{"formula": "AlCpI2 adsorbed on Al/Cu-terminated η2-CuAl(001) (axes b < c < a)", "xc": "RPBE//rev-vdW-DF2", "remark": "the same calculation in rev-vdW-DF2 missed its lab check; an adsorbate's ring lies on the surface, and has nearly left its metal", "adsorption energy (negative if bound) [eV]": -1.03, "formation energy (against Al(s), CH4(g), HI(g) and H2(g)) [eV]": 3.59}
{"formula": "Rh(C2H4)2(acac) adsorbed on Rh(211) precovered with 4.5 Si per nm²", "case": "1.78 nm² cell, acac: acetylacetonate", "xc": "RPBE//rev-vdW-DF2", "remark": "the same calculation in rev-vdW-DF2 missed its lab check on clean surfaces", "adsorption energy (negative if bound) [eV]": 0.09}
{"formula": "cyclo[CH2CH2CH2CH2CH2CH2CHCH] surface species on iridium (100)", "xc": "r2SCAN+rVV10//rev-vdW-DF2", "remark": "the same calculation in rev-vdW-DF2 missed its lab check", "adsorption energy (negative if bound) [eV]": -2.38, "formation energy (against CH4(g) and H2(g)) [eV]": 5.35}
{"formula": "SiH4(ad) on a Mo(110) slab preloaded with 1.7 acac ligands per nm²", "case": "1.75 nm² cell, acac: acetylacetonate", "xc": "optB88-vdW//rev-vdW-DF2", "remark": "the same calculation in rev-vdW-DF2 missed its lab check on clean surfaces; the layer rearranges into a higher form than its reference, and a lower one may exist; an adsorbed state may be short-lived; it may split as it lands; the search may have missed a lower arrangement of the layer", "adsorption energy (negative if bound) [eV]": -2.01}
{"formula": "pyridine adsorbed on AlN(10-10), with one OH on each top Al and one H on each top N", "case": "non-dissociative adsorption, θ = 1.08 nm⁻²", "xc": "rev-vdW-DF2//r2SCAN+rVV10", "remark": "not checked against measurements; the surface is metastable, as it has a lower form", "adsorption energy (negative if bound) [eV]": -0.55}
{"formula": "Cl2 adsorbed on hydroxylated monoclinic HfO2(-111), with 2.3 terminal OH, 2.3 bridging OH and 2.3 H2O per nm²", "case": "non-dissociative adsorption, θ = 0.76 nm⁻²", "xc": "rev-vdW-DF2//r2SCAN+rVV10", "remark": "not checked against measurements", "adsorption energy (negative if bound) [eV]": -0.69}
{"formula": "adsorbed ruthenocene on an adsorbate-free TaC(100) surface", "case": "non-dissociative adsorption, θ = 0.78 nm⁻²", "xc": "r2SCAN+rVV10", "remark": "this method missed its lab check; partly dissociated, with a bond stretched by over 18%", "adsorption energy (negative if bound) [eV]": -1.03}
{"formula": "RuCp2 adsorbed on GaN(0001), with H on three in four of the top Ga atoms", "case": "non-dissociative adsorption, θ = 0.95 nm⁻²", "xc": "RPBE-D3//r2SCAN+rVV10", "remark": "not checked against measurements; the slab has an unscreened polarization field; a bond of the surface opens", "adsorption energy (negative if bound) [eV]": -0.70}
{"formula": "H2O2 adsorbate on the clean (110) face of rutile-structured SnO2", "case": "non-dissociative adsorption, θ = 0.78 nm⁻²", "xc": "ωB97M-V//r2SCAN+rVV10", "remark": "depends on the slab's thickness; at best metastable, as a reacted form is lower in r2SCAN+rVV10", "adsorption energy (negative if bound) [eV]": -1.64}
{"formula": "Ru(MeCp)2 adsorbed on Ru(0001) precovered with 1.3 (MeCp) per nm²", "case": "lateral cell area: 1.59 nm²", "xc": "optB88-vdW//rev-vdW-DF2", "remark": "the same calculation in rev-vdW-DF2 missed its lab check on clean surfaces", "adsorption energy (negative if bound) [eV]": -1.03, "change in adsorption energy from the clean surface (positive if weaker) [eV]": 0.24}
{"formula": "TaCl5 adsorbed on the bare (111) facet of Pd", "case": "non-dissociative adsorption, θ = 0.95 nm⁻²", "xc": "r2SCAN+rVV10", "remark": "this method missed its lab check", "adsorption energy (negative if bound) [eV]": -2.92}
{"formula": "SiCl4_ad on the CoSi(100) facet terminated by both Co and Si and already bearing CH2CHCH2 at a surface density of 3.4 nm⁻²", "case": "lateral cell area: 1.17 nm²", "xc": "rev-vdW-DF2", "remark": "this method missed its lab check on clean surfaces", "adsorption energy (negative if bound) [eV]": -0.37}
{"formula": "MoCl5 adsorbed on α-cristobalite SiO2(101) with 4.9 Si-CH3 per nm²", "case": "coverage 0.61 per nm², intact", "xc": "rev-vdW-DF2//r2SCAN+rVV10", "remark": "not checked against measurements; at best metastable, as a reacted form is lower in r2SCAN+rVV10", "adsorption energy (negative if bound) [eV]": -0.34}
{"formula": "SiH2I2 on NH-terminated θ-TaN(0001), a complete NH layer occupying the next N sites", "case": "non-dissociative adsorption, θ = 1.12 nm⁻²", "xc": "r2SCAN+rVV10", "remark": "not checked against measurements; an idealized termination; at best metastable, as a reacted form is lower in r2SCAN+rVV10", "adsorption energy (negative if bound) [eV]": -0.49}
{"formula": "NiCp(NO) adsorbed on Ni/Si-terminated NiSi(111) precovered with 7.8 Ni per nm²", "case": "1.16 nm² cell", "xc": "RPBE//rev-vdW-DF2", "remark": "the same calculation in rev-vdW-DF2 missed its lab check on clean surfaces", "adsorption energy (negative if bound) [eV]": -1.50}
{"formula": "Al(CH3)2Cl adsorbed on Al-terminated RuAl(100) precovered with 1.9 tmm per nm²", "case": "1.07 nm² cell, tmm: trimethylenemethane", "xc": "r2SCAN+rVV10//rev-vdW-DF2", "remark": "the same calculation in rev-vdW-DF2 missed its lab check on clean surfaces", "adsorption energy (negative if bound) [eV]": -2.00, "change in adsorption energy from the clean surface (positive if weaker) [eV]": -0.05}
{"formula": "CH3I–MoSi2(110) adsorption system (tetragonal substrate, molybdenum/silicon surface termination)", "xc": "r2SCAN+rVV10//rev-vdW-DF2", "remark": "the same calculation in rev-vdW-DF2 missed its lab check", "adsorption energy (negative if bound) [eV]": -1.07, "formation energy (against CH4(g), HI(g) and H2(g)) [eV]": -0.34}
{"formula": "BF3 adsorbed on bare wurtzite ZnO(10-10)", "case": "coverage 0.75 per nm², intact", "xc": "ωB97M-V//r2SCAN+rVV10", "remark": "not checked against measurements", "adsorption energy (negative if bound) [eV]": -1.96}
{"formula": "TaCl5 adsorbed on bare Ti(0001)", "case": "coverage 0.84 per nm², intact", "xc": "r2SCAN+rVV10", "remark": "this method missed its lab check; the slab's magnetism is unchecked; the slab's magnetism is probably much exaggerated; at best metastable, as a reacted form is lower in r2SCAN+rVV10", "adsorption energy (negative if bound) [eV]": -5.92}
{"formula": "HCl adsorbed on H-precovered (7.8 nm⁻²) Si-terminated NiSi2(111)", "case": "lateral cell area: 1.15 nm²", "xc": "rev-vdW-DF2", "remark": "this method missed its lab check on clean surfaces", "adsorption energy (negative if bound) [eV]": -0.15, "change in adsorption energy from the clean surface (positive if weaker) [eV]": 0.04}
{"formula": "PH3 adsorbed on Ge(100)-(2×1) with one SH and one H per dimer, all SH on the same side of the row", "case": "non-dissociative adsorption, θ = 0.78 nm⁻²", "xc": "RPBE-D3//r2SCAN+rVV10", "remark": "not checked against measurements", "adsorption energy (negative if bound) [eV]": -0.19}
{"formula": "atomic I adsorbed on Si-terminated PtSi(011) (axes b < a < c) precovered with 15.8 Si per nm²", "case": "1.58 nm² cell", "xc": "r2SCAN+rVV10//rev-vdW-DF2", "remark": "the same calculation in rev-vdW-DF2 missed its lab check on clean surfaces; the surface itself rearranges; the layer rearranges into a lower form than its reference; the search may have missed a lower arrangement of the layer", "adsorption energy (negative if bound) [eV]": -2.69, "change in adsorption energy from the clean surface (positive if weaker) [eV]": 0.19}
{"formula": "MoOBr(ads) on Mo3Si(110) with Si termination and a precoverage of 17.7 Si/nm²", "case": "lateral cell area: 1.35 nm²", "xc": "optB88-vdW//rev-vdW-DF2", "remark": "the same calculation in rev-vdW-DF2 missed its lab check on clean surfaces; the surface itself rearranges; the search may have missed a lower arrangement of the layer", "adsorption energy (negative if bound) [eV]": -5.16, "change in adsorption energy from the clean surface (positive if weaker) [eV]": 0.01}
{"formula": "pyridine adsorbed on fluorinated α-Al2O3(0001), with 5.1 terminal F and 5.1 bridging F per nm²", "case": "non-dissociative adsorption, θ = 0.73 nm⁻²", "xc": "HSE06-D3//r2SCAN+rVV10", "remark": "not checked against measurements; a bond of the surface opens", "adsorption energy (negative if bound) [eV]": -1.90}